At the PET-OMat-S (machine-learned potential) level, neutral Te on the S site (TeS) (site 3 of 4) in Pt$_5$S$_4$Se$_3$Te$_3$ (space group P3m1) (45 atoms per supercell, pure elements as reference) (remark: doubtful: it includes the strain energy of another functional's geometry) shows a formation energy of -0.2 eV.